{"formula": "BaRa3Pd2O6", "sg": "C2", "xc": "HSE06", "remark": "doubtful: the cell and its end members may not have kept one structure", "alloy formation enthalpy from the Immm parent compounds Ra₂PdO₃ and Ba₂PdO₃ [meV per atom]": 2.834}